Simulation summary

* Hf2Si2SbTe in P4/nmm, tetragonal: r2SCAN+rVV10 mean surface energy of the equilibrium morphology 0.55 J m-2, surface area fraction of the dominant form on the equilibrium crystal shape 74 %, ECS flatness 5.55, equilibrium crystal shape (ECS) elongation 1, Wulff shape sphericity Ψ 0.58, formation energy of a 5 nm nanoparticle -0.538 eV per atom
* Er2NiRuSn2SiTe in P4/nmm, tetragonal: r²SCAN mean surface energy of the equilibrium morphology 0.72 J m-2, surface area fraction of the dominant form on the equilibrium crystal shape 55 %, ECS flatness 2.79, equilibrium crystal shape (ECS) elongation 1, Wulff shape sphericity Ψ 0.77, formation energy of a 5 nm nanoparticle -0.712 eV per atom
* Ca2B2O5 in P-1: r²SCAN mean surface energy of the equilibrium morphology 0.69 J m-2, surface area fraction of the dominant form on the equilibrium crystal shape 39 %, ECS flatness 1.46, equilibrium crystal shape (ECS) elongation 1.16, Wulff shape sphericity Ψ 0.82, formation energy of a 5 nm nanoparticle -2.985 eV per atom
* CsPt4CdB2 in I-42m, tetragonal, face: (0 0 1): r²SCAN (remark: with most of the surface rearranged) mean surface energy of the equilibrium morphology 0.71 J m-2, surface area fraction of the dominant form on the equilibrium crystal shape 36 %, ECS flatness 2.13, equilibrium crystal shape (ECS) elongation 1, Wulff shape sphericity Ψ 0.86, formation energy of a 5 nm nanoparticle -0.179 eV per atom
* AgAsSe2 in P-1, triclinic: r2SCAN+rVV10 mean surface energy of the equilibrium morphology 0.30 J m-2, surface area fraction of the dominant form on the equilibrium crystal shape 27 %, ECS flatness 1.36, equilibrium crystal shape (ECS) elongation 1.26, Wulff shape sphericity Ψ 0.86, formation energy of a 5 nm nanoparticle -0.045 eV per atom
* BaSi2O5 in Pnma, orthorhombic: r2SCAN+rVV10 mean surface energy of the equilibrium morphology 1.05 J m-2, surface area fraction of the dominant form on the equilibrium crystal shape 47 %, ECS flatness 1.8, equilibrium crystal shape (ECS) elongation 1.13, Wulff shape sphericity Ψ 0.85, formation energy of a 5 nm nanoparticle -3.077 eV per atom
* Rb5Ag42 in Cmmm, orthorhombic: r2SCAN+rVV10 mean surface energy of the equilibrium morphology 0.25 J m-2, surface area fraction of the dominant form on the equilibrium crystal shape 77 %, ECS flatness 6.42, equilibrium crystal shape (ECS) elongation 1.03, Wulff shape sphericity Ψ 0.54, formation energy of a 5 nm nanoparticle 0.122 eV per atom
* RbAl6Si2F27 in P-6m2, hexagonal: r²SCAN mean surface energy of the equilibrium morphology 0.30 J m-2, surface area fraction of the dominant form on the equilibrium crystal shape 62 %, ECS flatness 3.03, equilibrium crystal shape (ECS) elongation 1, Wulff shape sphericity Ψ 0.71, formation energy of a 5 nm nanoparticle -3.628 eV per atom
* NiGeO3 in R-3, rhombohedral: r2SCAN+U mean surface energy of the equilibrium morphology 1.38 J m-2, surface area fraction of the dominant form on the equilibrium crystal shape 29 %, ECS flatness 1.44, equilibrium crystal shape (ECS) elongation 1, Wulff shape sphericity Ψ 0.93, formation energy of a 5 nm nanoparticle -1.554 eV per atom
* RbYThTiO6 in P4/nmm, tetragonal: r2SCAN+rVV10 mean surface energy of the equilibrium morphology 0.54 J m-2, surface area fraction of the dominant form on the equilibrium crystal shape 62 %, ECS flatness 4.09, equilibrium crystal shape (ECS) elongation 1, Wulff shape sphericity Ψ 0.67, formation energy of a 5 nm nanoparticle -3.493 eV per atom
* RbNi14Cu7Zn5Te2 in P4mm: r²SCAN mean surface energy of the equilibrium morphology 0.67 J m-2, surface area fraction of the dominant form on the equilibrium crystal shape 70 %, ECS flatness 4.58, equilibrium crystal shape (ECS) elongation 1, Wulff shape sphericity Ψ 0.64, formation energy of a 5 nm nanoparticle -0.029 eV per atom
* BaSr4ZnBeTiN6 in P4/nmm: r²SCAN mean surface energy of the equilibrium morphology 0.60 J m-2, surface area fraction of the dominant form on the equilibrium crystal shape 49 %, ECS flatness 1.97, equilibrium crystal shape (ECS) elongation 1, formation energy of a 5 nm nanoparticle -0.935 eV per atom
* Y3Ru4Si4 in I4/mmm: r²SCAN mean surface energy of the equilibrium morphology 1.40 J m-2, surface area fraction of the dominant form on the equilibrium crystal shape 48 %, ECS flatness 2.31, equilibrium crystal shape (ECS) elongation 1, Wulff shape sphericity Ψ 0.83, formation energy of a 5 nm nanoparticle -0.693 eV per atom
* Hf2O3S in P21/c, monoclinic: r²SCAN mean surface energy of the equilibrium morphology 0.83 J m-2, surface area fraction of the dominant form on the equilibrium crystal shape 52 %, ECS flatness 2.39, equilibrium crystal shape (ECS) elongation 1.02, Wulff shape sphericity Ψ 0.80, formation energy of a 5 nm nanoparticle -3.135 eV per atom
* NaZn3GaSe5 in P212121, orthorhombic: r2SCAN+rVV10 mean surface energy of the equilibrium morphology 0.53 J m-2, surface area fraction of the dominant form on the equilibrium crystal shape 29 %, ECS flatness 1.08, equilibrium crystal shape (ECS) elongation 1.03, Wulff shape sphericity Ψ 0.94, formation energy of a 5 nm nanoparticle -0.768 eV per atom
* KTa14Nb4Se4 in P4/mmm, tetragonal: r²SCAN mean surface energy of the equilibrium morphology 0.68 J m-2, surface area fraction of the dominant form on the equilibrium crystal shape 74 %, ECS flatness 5.34, equilibrium crystal shape (ECS) elongation 1, Wulff shape sphericity Ψ 0.59, formation energy of a 5 nm nanoparticle -0.203 eV per atom
* BaPd5 in Pnma, orthorhombic: r²SCAN mean surface energy of the equilibrium morphology 1.07 J m-2, surface area fraction of the dominant form on the equilibrium crystal shape 31 %, ECS flatness 1.03, equilibrium crystal shape (ECS) elongation 1.22, Wulff shape sphericity Ψ 0.95, formation energy of a 5 nm nanoparticle -0.107 eV per atom
* Bi12O16(AsO4) in I23, cubic: r2SCAN+rVV10 mean surface energy of the equilibrium morphology 0.68 J m-2, ECS flatness 1, equilibrium crystal shape (ECS) elongation 1, Wulff shape sphericity Ψ 0.98, formation energy of a 5 nm nanoparticle -1.279 eV per atom
* LaAg3O4 in Pm-3n, cubic: r²SCAN mean surface energy of the equilibrium morphology 0.66 J m-2, surface area fraction of the dominant form on the equilibrium crystal shape 100 %, ECS flatness 1, equilibrium crystal shape (ECS) elongation 1, Wulff shape sphericity Ψ 0.95, formation energy of a 5 nm nanoparticle -1.167 eV per atom
* pyrochlore Gd2Mo2O7: r²SCAN mean surface energy of the equilibrium morphology 1.17 J m-2, ECS flatness 1, equilibrium crystal shape (ECS) elongation 1, formation energy of a 5 nm nanoparticle -2.727 eV per atom
* Ti3TlC in Pm-3m, cubic: r²SCAN mean surface energy of the equilibrium morphology 2.05 J m-2, surface area fraction of the dominant form on the equilibrium crystal shape 53 %, ECS flatness 1, equilibrium crystal shape (ECS) elongation 1, Wulff shape sphericity Ψ 0.94, formation energy of a 5 nm nanoparticle -0.285 eV per atom
* 2H-CuInO2 in P63/mmc: r²SCAN mean surface energy of the equilibrium morphology 1.04 J m-2, surface area fraction of the dominant form on the equilibrium crystal shape 57 %, ECS flatness 1, equilibrium crystal shape (ECS) elongation 1.83, Wulff shape sphericity Ψ 0.90, formation energy of a 5 nm nanoparticle -1.210 eV per atom
* TiB3O6 in P63/m, hexagonal: r²SCAN mean surface energy of the equilibrium morphology 0.60 J m-2, surface area fraction of the dominant form on the equilibrium crystal shape 75 %, ECS flatness 2.3, equilibrium crystal shape (ECS) elongation 1, Wulff shape sphericity Ψ 0.82, formation energy of a 5 nm nanoparticle -2.611 eV per atom
* Ba3Sr3Mn4Cr2O18 in P321, trigonal: r²SCAN mean surface energy of the equilibrium morphology 0.77 J m-2, surface area fraction of the dominant form on the equilibrium crystal shape 64 %, ECS flatness 1, equilibrium crystal shape (ECS) elongation 1.88, Wulff shape sphericity Ψ 0.89, formation energy of a 5 nm nanoparticle -2.508 eV per atom
* Si9N11 in P6/m, hexagonal: r²SCAN mean surface energy of the equilibrium morphology 1.36 J m-2, surface area fraction of the dominant form on the equilibrium crystal shape 78 %, ECS flatness 1, equilibrium crystal shape (ECS) elongation 2.37, Wulff shape sphericity Ψ 0.83, formation energy of a 5 nm nanoparticle -0.963 eV per atom
* KTa30W4Sb4 in P4/mmm: r2SCAN+rVV10 mean surface energy of the equilibrium morphology 0.93 J m-2, surface area fraction of the dominant form on the equilibrium crystal shape 74 %, ECS flatness 5.12, equilibrium crystal shape (ECS) elongation 1, Wulff shape sphericity Ψ 0.60, formation energy of a 5 nm nanoparticle 0.157 eV per atom
* V14Cd3C7 in P-3m1, face: (0 1 8): r²SCAN mean surface energy of the equilibrium morphology 0.65 J m-2, surface area fraction of the dominant form on the equilibrium crystal shape 79 %, ECS flatness 8.02, equilibrium crystal shape (ECS) elongation 1, Wulff shape sphericity Ψ 0.48, {018} Wulff area fraction 21 %
* TaV4W17SnAs in I4mm, tetragonal: r²SCAN mean surface energy of the equilibrium morphology 0.81 J m-2, surface area fraction of the dominant form on the equilibrium crystal shape 82 %, ECS flatness 8.67, equilibrium crystal shape (ECS) elongation 1, Wulff shape sphericity Ψ 0.47
* Pb2HfO4 in P42/mbc, tetragonal: r²SCAN mean surface energy of the equilibrium morphology 0.47 J m-2, surface area fraction of the dominant form on the equilibrium crystal shape 49 %, ECS flatness 1, equilibrium crystal shape (ECS) elongation 2.54, Wulff shape sphericity Ψ 0.84, formation energy of a 5 nm nanoparticle -2.251 eV per atom
* Ba2Ti9Sb9 in Cm, monoclinic: r2SCAN+rVV10 mean surface energy of the equilibrium morphology 0.64 J m-2, surface area fraction of the dominant form on the equilibrium crystal shape 59 %, ECS flatness 2.99, equilibrium crystal shape (ECS) elongation 1.02, Wulff shape sphericity Ψ 0.74, formation energy of a 5 nm nanoparticle -0.546 eV per atom
* Mg5Zn2NiO8 in P4/mmm, tetragonal, face: (0 0 1): r2SCAN+U mean surface energy of the equilibrium morphology 1.00 J m-2, surface area fraction of the dominant form on the equilibrium crystal shape 65 %, ECS flatness 1.08, equilibrium crystal shape (ECS) elongation 1, Wulff shape sphericity Ψ 0.81, formation energy of a 5 nm nanoparticle -2.380 eV per atom
* B7AsO12 in P21/c, monoclinic: r²SCAN (remark: with most of the surface rearranged) mean surface energy of the equilibrium morphology 0.24 J m-2, surface area fraction of the dominant form on the equilibrium crystal shape 62 %, ECS flatness 2.6, equilibrium crystal shape (ECS) elongation 1.93, Wulff shape sphericity Ψ 0.64, formation energy of a 5 nm nanoparticle -2.313 eV per atom